4H-SiC in P63mc, vacancy of C, on the quasi-cubic site of C, net spin 0 μB at charge 0 and 1 μB at charge -1; r2SCAN meta-GGA (remark: a lower electronic state was found; one charge is never the lowest (negative U); such energies were too low in their lab check); vertical photoionization energy for electron emission from charge state -1 1.05 eV; vertical emission energy for radiative capture of a hole by the defect in charge state -1 1.56 eV